Relaxed structures from a DFT study of interstitial Li at the 30° Shockley partial in Si (Fd-3m)

They can include metastable forms and reference structures, such as a clean host or a free molecule. Learned potentials proposed many of the starting structures, and made any amorphous part.

The defect in the perfect supercell (LiSi576, charge +1), relaxed in r2SCAN:
577
Lattice="20.0042 -18.8602 0 20.0042 18.8602 0 0 0 15.3993" pbc="T T T"
Si 20.003 -16.502 0
Si 22.226 -15.718 0
Si 15.558 -13.357 0
Si 22.223 -13.361 0
Si 17.781 -12.573 0
Si 24.446 -12.576 0.002
Si 11.113 -10.215 0
Si 17.779 -10.216 0
Si 24.437 -10.218 0.002
Si 13.336 -9.43 0
Si 20.002 -9.43 0
Si 26.656 -9.426 0.013
Si 13.336 -7.072 0
Si 20.003 -7.073 0
Si 26.666 -7.07 -0.001
Si 8.892 -6.287 0
Si 15.559 -6.287 0
Si 22.224 -6.286 0
Si 28.888 -6.281 0.01
Si 8.891 -3.929 0
Si 15.559 -3.93 0
Si 22.225 -3.929 0
Si 28.89 -3.923 -0.001
Si 35.566 -3.923 0.003
Si 4.447 -3.143 0
Si 11.114 -3.145 0
Si 17.781 -3.144 0
Si 24.447 -3.141 0
Si 31.109 -3.129 0.013
Si 4.445 -0.786 0
Si 11.113 -0.787 0
Si 17.782 -0.787 0
Si 24.448 -0.784 0
Si 31.115 -0.773 0.002
Si 37.786 -0.783 0
Si 0.001 0.001 0
Si 6.668 -0.002 0
Si 13.336 -0.003 0
Si 20.004 -0.001 0
Si 26.67 0.002 0
Si 33.341 0.005 0.001
Si 6.667 2.356 0
Si 13.338 2.354 0.001
Si 20.006 2.356 0
Si 26.673 2.36 0
Si 33.341 2.362 0
Si 8.89 3.139 0
Si 15.56 3.139 -0.001
Si 22.228 3.143 0
Si 28.895 3.146 0
Si 35.564 3.146 0
Si 8.887 5.496 0.003
Si 15.565 5.496 0
Si 22.229 5.5 0
Si 28.895 5.503 0
Si 11.113 6.274 -0.001
Si 17.786 6.284 0
Si 24.451 6.287 0
Si 31.118 6.288 0
Si 11.104 8.632 0.015
Si 17.788 8.64 0
Si 24.451 8.645 0
Si 20.009 9.431 -0.001
Si 26.674 9.431 0
Si 13.346 11.8 0.015
Si 20.008 11.788 0.001
Si 26.674 11.788 0
Si 15.572 12.579 -0.001
Si 22.231 12.575 0
Si 22.228 14.932 0
Si 17.786 15.719 0
Si 13.375 9.403 0.067
Si 18.893 -15.716 1.925
Si 18.891 -13.359 1.925
Si 25.557 -13.362 1.926
Si 14.447 -12.572 1.925
Si 21.114 -12.574 1.925
Si 14.446 -10.215 1.925
Si 21.11 -10.217 1.926
Si 27.778 -10.22 1.928
Si 10.002 -9.429 1.925
Si 16.669 -9.43 1.925
Si 23.332 -9.429 1.928
Si 29.998 -9.425 1.934
Si 10.003 -7.072 1.925
Si 16.67 -7.073 1.925
Si 23.335 -7.072 1.925
Si 30.003 -7.069 1.93
Si 12.225 -6.287 1.925
Si 18.892 -6.287 1.925
Si 25.557 -6.284 1.927
Si 32.222 -6.281 1.934
Si 5.557 -3.929 1.925
Si 12.225 -3.93 1.925
Si 18.892 -3.93 1.925
Si 25.558 -3.927 1.925
Si 32.231 -3.923 1.928
Si 7.78 -3.144 1.925
Si 14.447 -3.145 1.925
Si 21.114 -3.143 1.925
Si 27.78 -3.14 1.927
Si 34.454 -3.139 1.927
Si 1.111 -0.785 1.925
Si 7.779 -0.787 1.925
Si 14.448 -0.787 1.925
Si 21.115 -0.786 1.925
Si 27.782 -0.783 1.925
Si 34.452 -0.781 1.926
Si 3.334 0 1.925
Si 10.002 -0.003 1.925
Si 16.67 -0.002 1.924
Si 23.337 0.001 1.925
Si 30.003 0.006 1.928
Si 36.675 0.002 1.925
Si 3.333 2.357 1.925
Si 10.002 2.354 1.926
Si 16.673 2.355 1.925
Si 23.34 2.358 1.925
Si 30.006 2.363 1.926
Si 36.674 2.36 1.925
Si 5.556 3.141 1.925
Si 12.225 3.138 1.925
Si 18.895 3.141 1.925
Si 25.561 3.144 1.925
Si 32.229 3.146 1.925
Si 12.223 5.496 1.929
Si 18.897 5.499 1.926
Si 25.562 5.502 1.925
Si 32.229 5.503 1.925
Si 7.776 6.283 1.927
Si 14.451 6.266 1.929
Si 21.118 6.286 1.925
Si 27.784 6.288 1.925
Si 21.119 8.643 1.925
Si 27.784 8.645 1.925
Si 16.69 9.434 1.929
Si 23.341 9.431 1.925
Si 16.675 11.791 1.929
Si 23.341 11.788 1.925
Si 18.898 12.576 1.925
Si 25.563 12.574 1.925
Si 18.895 14.933 1.926
Si 21.118 15.718 1.925
Si 14.481 8.62 1.977
Si 20.004 -16.502 3.85
Si 22.227 -15.717 3.85
Si 15.558 -13.358 3.85
Si 22.225 -13.36 3.85
Si 17.781 -12.573 3.85
Si 11.113 -10.215 3.85
Si 24.446 -10.217 3.85
Si 13.335 -9.43 3.85
Si 13.336 -7.072 3.85
Si 20.003 -7.073 3.85
Si 8.892 -6.287 3.85
Si 15.559 -6.287 3.85
Si 8.891 -3.93 3.85
Si 15.559 -3.93 3.85
Si 22.225 -3.929 3.85
Si 4.447 -3.143 3.85
Si 11.114 -3.145 3.85
Si 17.781 -3.145 3.85
Si 4.445 -0.786 3.85
Si 11.113 -0.787 3.85
Si 17.782 -0.788 3.849
Si 24.448 -0.785 3.85
Si 31.117 -0.782 3.85
Si 37.786 -0.784 3.85
Si 0.001 0.001 3.85
Si 6.668 -0.001 3.85
Si 13.336 -0.003 3.85
Si 20.004 -0.001 3.85
Si 6.667 2.356 3.85
Si 20.006 2.356 3.85
Si 26.673 2.359 3.85
Si 33.341 2.36 3.85
Si 22.228 3.143 3.85
Si 35.563 3.145 3.85
Si 22.229 5.5 3.85
Si 24.451 6.287 3.85
Si 31.118 6.288 3.85
Si 24.452 8.644 3.849
Si 26.674 9.431 3.849
Si 26.674 11.788 3.85
Si 22.23 12.575 3.85
Si 22.228 14.932 3.85
Si 24.447 -12.574 3.85
Si 17.779 -10.216 3.85
Si 20.001 -9.43 3.851
Si 26.668 -9.429 3.852
Si 26.669 -7.072 3.85
Si 22.225 -6.286 3.85
Si 28.89 -6.283 3.854
Si 28.893 -3.926 3.85
Si 35.566 -3.925 3.851
Si 24.447 -3.142 3.85
Si 31.115 -3.14 3.852
Si 26.67 0.002 3.85
Si 33.34 0.003 3.85
Si 13.337 2.355 3.85
Si 8.89 3.14 3.85
Si 15.561 3.136 3.851
Si 28.895 3.146 3.851
Si 8.888 5.497 3.851
Si 15.565 5.492 3.856
Si 28.895 5.503 3.85
Si 11.111 6.283 3.852
Si 17.785 6.284 3.85
Si 11.112 8.639 3.853
Si 17.792 8.641 3.855
Si 13.33 9.435 3.863
Si 20.012 9.431 3.851
Si 13.341 11.791 3.853
Si 20.008 11.788 3.85
Si 15.562 12.578 3.852
Si 17.784 15.72 3.85
Si 18.893 -15.716 5.774
Si 18.892 -13.359 5.775
Si 25.558 -13.361 5.774
Si 14.447 -12.572 5.775
Si 21.114 -12.573 5.775
Si 14.446 -10.215 5.775
Si 21.113 -10.216 5.775
Si 27.78 -10.218 5.774
Si 10.002 -9.429 5.775
Si 16.668 -9.43 5.775
Si 23.335 -9.43 5.775
Si 30.001 -9.429 5.775
Si 10.003 -7.072 5.775
Si 16.67 -7.073 5.775
Si 23.336 -7.073 5.775
Si 30.006 -7.072 5.774
Si 12.225 -6.287 5.775
Si 18.892 -6.287 5.775
Si 25.558 -6.285 5.775
Si 32.227 -6.282 5.775
Si 5.557 -3.929 5.775
Si 12.225 -3.93 5.775
Si 18.892 -3.929 5.775
Si 25.559 -3.928 5.774
Si 32.23 -3.925 5.774
Si 7.78 -3.144 5.775
Si 14.447 -3.145 5.775
Si 21.114 -3.143 5.775
Si 27.781 -3.14 5.775
Si 34.452 -3.139 5.774
Si 1.111 -0.785 5.775
Si 7.779 -0.787 5.774
Si 14.447 -0.787 5.774
Si 21.115 -0.786 5.775
Si 27.782 -0.783 5.775
Si 34.452 -0.782 5.774
Si 3.334 0 5.775
Si 10.002 -0.002 5.775
Si 16.671 -0.004 5.775
Si 23.337 0.001 5.775
Si 30.005 0.002 5.775
Si 36.675 0.002 5.774
Si 3.333 2.357 5.774
Si 10.002 2.355 5.774
Si 16.674 2.352 5.774
Si 23.339 2.358 5.774
Si 30.007 2.36 5.775
Si 36.675 2.359 5.775
Si 5.556 3.142 5.775
Si 12.225 3.14 5.775
Si 18.895 3.141 5.775
Si 25.561 3.144 5.775
Si 32.229 3.145 5.775
Si 12.225 5.497 5.774
Si 18.897 5.498 5.775
Si 25.562 5.502 5.775
Si 32.229 5.503 5.775
Si 7.777 6.285 5.774
Si 14.447 6.282 5.774
Si 21.119 6.286 5.775
Si 27.784 6.289 5.775
Si 14.454 8.64 5.774
Si 21.122 8.643 5.775
Si 27.784 8.646 5.775
Si 16.674 9.432 5.774
Si 23.343 9.431 5.775
Si 16.675 11.789 5.774
Si 23.34 11.788 5.775
Si 18.897 12.576 5.774
Si 25.563 12.574 5.775
Si 18.895 14.933 5.774
Si 21.118 15.718 5.775
Si 20.004 -16.502 7.699
Si 22.227 -15.717 7.699
Si 15.558 -13.358 7.699
Si 22.225 -13.36 7.699
Si 17.781 -12.573 7.699
Si 24.447 -12.574 7.699
Si 11.113 -10.215 7.7
Si 17.779 -10.216 7.699
Si 24.446 -10.217 7.699
Si 13.335 -9.429 7.7
Si 20.001 -9.43 7.699
Si 26.668 -9.429 7.697
Si 13.336 -7.072 7.7
Si 20.003 -7.073 7.7
Si 26.669 -7.072 7.699
Si 8.892 -6.287 7.7
Si 15.559 -6.287 7.699
Si 22.225 -6.286 7.699
Si 28.89 -6.283 7.695
Si 8.891 -3.93 7.7
Si 15.559 -3.93 7.7
Si 22.225 -3.929 7.699
Si 28.893 -3.926 7.699
Si 35.566 -3.925 7.698
Si 4.447 -3.143 7.7
Si 11.114 -3.145 7.7
Si 17.781 -3.145 7.7
Si 24.447 -3.142 7.699
Si 31.116 -3.14 7.697
Si 4.445 -0.786 7.699
Si 11.113 -0.787 7.699
Si 17.782 -0.788 7.7
Si 24.448 -0.784 7.699
Si 31.117 -0.782 7.699
Si 37.786 -0.784 7.699
Si 0.001 0.001 7.699
Si 6.668 -0.001 7.699
Si 13.336 -0.003 7.7
Si 20.004 -0.001 7.7
Si 26.67 0.002 7.699
Si 33.34 0.003 7.699
Si 6.667 2.356 7.699
Si 13.337 2.355 7.699
Si 20.006 2.356 7.7
Si 26.673 2.359 7.7
Si 33.341 2.36 7.699
Si 8.89 3.14 7.699
Si 15.561 3.136 7.698
Si 22.228 3.143 7.7
Si 28.895 3.146 7.699
Si 35.563 3.145 7.699
Si 8.888 5.497 7.698
Si 15.565 5.492 7.694
Si 22.229 5.5 7.7
Si 28.895 5.503 7.699
Si 11.111 6.283 7.697
Si 17.785 6.284 7.699
Si 24.451 6.287 7.7
Si 31.118 6.288 7.699
Si 11.111 8.64 7.696
Si 17.791 8.642 7.693
Si 24.452 8.644 7.7
Si 13.33 9.435 7.686
Si 20.012 9.431 7.698
Si 26.674 9.431 7.7
Si 13.341 11.791 7.696
Si 20.008 11.788 7.699
Si 26.674 11.788 7.7
Si 15.562 12.578 7.697
Si 22.23 12.575 7.7
Si 22.228 14.932 7.699
Si 17.784 15.72 7.699
Si 18.893 -15.716 9.624
Si 18.891 -13.359 9.624
Si 25.557 -13.362 9.623
Si 14.447 -12.572 9.624
Si 21.113 -12.574 9.624
Si 14.446 -10.215 9.624
Si 21.11 -10.217 9.623
Si 27.779 -10.22 9.621
Si 10.002 -9.429 9.625
Si 16.669 -9.43 9.624
Si 23.331 -9.429 9.621
Si 29.999 -9.425 9.615
Si 10.003 -7.072 9.624
Si 16.67 -7.073 9.624
Si 23.335 -7.072 9.624
Si 30.003 -7.069 9.619
Si 12.225 -6.287 9.624
Si 18.892 -6.287 9.624
Si 25.557 -6.284 9.622
Si 32.222 -6.281 9.615
Si 5.557 -3.929 9.624
Si 12.225 -3.93 9.624
Si 18.892 -3.93 9.625
Si 25.558 -3.927 9.624
Si 32.231 -3.923 9.621
Si 7.78 -3.144 9.624
Si 14.447 -3.145 9.624
Si 21.114 -3.143 9.624
Si 27.78 -3.14 9.622
Si 34.453 -3.138 9.622
Si 1.111 -0.785 9.624
Si 7.779 -0.787 9.624
Si 14.447 -0.787 9.624
Si 21.115 -0.786 9.624
Si 27.782 -0.783 9.624
Si 34.452 -0.781 9.623
Si 3.334 0 9.624
Si 10.002 -0.003 9.624
Si 16.67 -0.002 9.625
Si 23.337 0.001 9.624
Si 30.003 0.006 9.621
Si 36.675 0.002 9.624
Si 3.333 2.357 9.624
Si 10.001 2.355 9.623
Si 16.673 2.355 9.624
Si 23.339 2.358 9.624
Si 30.006 2.363 9.623
Si 36.674 2.36 9.624
Si 5.556 3.141 9.624
Si 12.225 3.138 9.624
Si 18.895 3.141 9.624
Si 25.561 3.145 9.624
Si 32.229 3.146 9.624
Si 12.224 5.496 9.62
Si 18.897 5.499 9.623
Si 25.562 5.502 9.624
Si 32.229 5.503 9.624
Si 7.776 6.283 9.621
Si 14.451 6.267 9.62
Si 21.118 6.286 9.624
Si 27.784 6.288 9.624
Si 14.481 8.621 9.572
Si 21.119 8.643 9.624
Si 27.784 8.645 9.625
Si 16.69 9.434 9.62
Si 23.341 9.431 9.625
Si 16.674 11.791 9.62
Si 23.341 11.788 9.624
Si 18.898 12.576 9.624
Si 25.563 12.574 9.624
Si 18.895 14.933 9.623
Si 21.118 15.718 9.624
Si 20.003 -16.502 11.549
Si 22.226 -15.718 11.549
Si 15.558 -13.357 11.549
Si 22.223 -13.361 11.549
Si 17.781 -12.573 11.549
Si 24.446 -12.576 11.547
Si 11.113 -10.215 11.549
Si 17.779 -10.216 11.549
Si 24.437 -10.218 11.547
Si 13.336 -9.429 11.549
Si 20.002 -9.43 11.549
Si 26.656 -9.426 11.536
Si 13.336 -7.072 11.549
Si 20.003 -7.073 11.549
Si 26.666 -7.069 11.549
Si 8.892 -6.287 11.549
Si 15.559 -6.287 11.549
Si 22.224 -6.286 11.549
Si 28.888 -6.282 11.539
Si 8.891 -3.929 11.549
Si 15.559 -3.93 11.549
Si 22.225 -3.929 11.549
Si 28.89 -3.923 11.549
Si 35.566 -3.923 11.545
Si 4.447 -3.143 11.549
Si 11.114 -3.144 11.549
Si 17.781 -3.144 11.549
Si 24.447 -3.141 11.549
Si 31.109 -3.129 11.536
Si 4.445 -0.786 11.549
Si 11.113 -0.787 11.549
Si 17.782 -0.787 11.549
Si 24.448 -0.784 11.549
Si 31.115 -0.773 11.546
Si 37.786 -0.783 11.549
Si 0.001 0.001 11.549
Si 6.668 -0.002 11.549
Si 13.336 -0.003 11.549
Si 20.004 -0.001 11.549
Si 26.67 0.003 11.549
Si 33.341 0.005 11.548
Si 6.667 2.356 11.549
Si 13.338 2.354 11.548
Si 20.006 2.356 11.549
Si 26.673 2.36 11.549
Si 33.341 2.362 11.549
Si 8.89 3.139 11.549
Si 15.56 3.138 11.55
Si 22.228 3.143 11.549
Si 28.895 3.146 11.549
Si 35.564 3.146 11.549
Si 8.886 5.497 11.545
Si 15.565 5.496 11.549
Si 22.229 5.5 11.549
Si 28.895 5.503 11.549
Si 17.786 6.284 11.549
Si 24.451 6.287 11.549
Si 31.118 6.288 11.549
Si 11.104 8.631 11.534
Si 17.788 8.64 11.549
Si 24.451 8.645 11.549
Si 13.375 9.403 11.483
Si 20.009 9.431 11.55
Si 26.673 9.431 11.549
Si 13.346 11.8 11.534
Si 20.008 11.788 11.548
Si 26.674 11.788 11.549
Si 22.231 12.574 11.549
Si 22.228 14.932 11.549
Si 17.786 15.719 11.549
Si 11.113 6.273 11.55
Si 15.572 12.579 11.55
Si 18.894 -15.715 13.474
Si 18.892 -13.358 13.474
Si 25.55 -13.367 13.474
Si 14.447 -12.572 13.474
Si 21.114 -12.573 13.474
Si 14.446 -10.215 13.474
Si 21.111 -10.216 13.474
Si 27.718 -10.239 13.474
Si 29.927 -9.457 13.474
Si 10.003 -9.429 13.474
Si 16.669 -9.43 13.474
Si 23.333 -9.429 13.474
Si 10.003 -7.072 13.474
Si 16.67 -7.073 13.474
Si 23.334 -7.072 13.474
Si 29.989 -7.06 13.474
Si 12.225 -6.287 13.474
Si 18.892 -6.287 13.474
Si 25.556 -6.283 13.474
Si 32.229 -6.203 13.474
Si 5.557 -3.929 13.474
Si 12.225 -3.93 13.474
Si 18.892 -3.93 13.474
Si 25.557 -3.926 13.474
Si 32.229 -3.86 13.474
Si 7.78 -3.144 13.474
Si 14.447 -3.145 13.474
Si 21.114 -3.143 13.474
Si 27.779 -3.139 13.474
Si 34.468 -3.13 13.474
Si 1.111 -0.786 13.474
Si 7.779 -0.787 13.474
Si 14.448 -0.787 13.474
Si 21.115 -0.786 13.474
Si 27.781 -0.782 13.474
Si 34.455 -0.773 13.474
Si 3.333 -0.001 13.474
Si 10.002 -0.003 13.474
Si 16.67 -0.003 13.474
Si 23.337 0.001 13.474
Si 30.003 0.005 13.474
Si 36.678 0.006 13.474
Si 3.331 2.355 13.474
Si 10.001 2.354 13.474
Si 16.673 2.355 13.474
Si 23.339 2.358 13.474
Si 30.006 2.362 13.474
Si 36.675 2.362 13.474
Si 5.554 3.137 13.474
Si 12.225 3.135 13.474
Si 18.895 3.141 13.474
Si 25.561 3.145 13.474
Si 32.229 3.146 13.474
Si 12.225 5.492 13.474
Si 18.897 5.498 13.474
Si 25.562 5.502 13.474
Si 32.229 5.503 13.474
Si 7.772 6.267 13.474
Si 14.447 6.274 13.474
Si 21.119 6.286 13.474
Si 27.784 6.288 13.474
Si 14.465 8.632 13.474
Si 21.119 8.643 13.474
Si 27.784 8.645 13.474
Si 16.682 9.435 13.474
Si 23.341 9.431 13.474
Li 12.223 10.217 13.474
Si 16.679 11.791 13.474
Si 23.34 11.788 13.474
Si 18.901 12.577 13.474
Si 25.563 12.574 13.474
Si 18.895 14.933 13.474
Si 21.118 15.718 13.474
